DFT results

OSbSe, Pb at the Sb position in a sheet, on 1 of 10 sublattice sites
functional: DFT-PBEsol
lattice constant a: 3.608 Å
lattice constant b: 14.73 Å
height between the outermost atoms: 2.039 Å
mean distance from the doped site to its 3 nearest neighbours: 2.438 Å
change in area per atom: -0.941 %

AgF6GeTl [F-43m, No. 216], neutral Ag-on-Tl antisite, 36-site supercell
functional: DFT (r2SCAN)
mean outward shift of the defect site's first shell of neighbours: -0.133 Å
largest shift of a host atom: 0.149 Å